Crystal, Space group, System, Method, Workfunction [eV]
VTaC(11-20) slab, "P3m1, no. 156", slab thickness = 6.0 Å, DFT-r2SCAN, 3.53